Computed values

(101) face of alpha-cristobalite SiO2 carrying 4.9 hydroxyls per square nanometre as single silanols, O atom (in a molecule with no bond to the surface; bonded to H and Si; accepting 2 H bonds from O, donating an H bond to O) of intact adsorbed SiMe3(OH), coverage 0.61 × 10¹⁴ cm⁻² / r²SCAN on r²SCAN+rVV10 geometries / Bader charge of O (ground state): -1.46 e / Bader charge of O (with the core hole, counting its charge): -0.86 e / adsorbate's gain of Bader electrons with the core hole (which overstates the charge transfer): 0.13